First-principles data

Cl2 I2 Rb1 S1 Ta1 in C2 / LDA (remark: doubtful: the cell and its end members may not have kept one structure) / mixing enthalpy with respect to C2 RbTaSCl₄ and C2 RbTaSI₄ 14.01 meV per atom